Calculated properties

compound	symmetry	theory	result
Cu₄Sr₂As₃P	P4̄m2	DFT (r2SCAN)	colour CIELAB (L*) 60; colour CIELAB (a*) 9; colour CIELAB (b*) -11; colour CIELAB (C*) 14
CoVP₂O₈	P2₁/m	r2SCAN+U	bulk over shear modulus 1.26; longitudinal sound speed 5.95 km/s; transverse sound speed 3.69 km/s; mean sound speed 4.07 km/s; Debye temperature 538 K; minimum lattice thermal conductivity 1.5 W/(m K)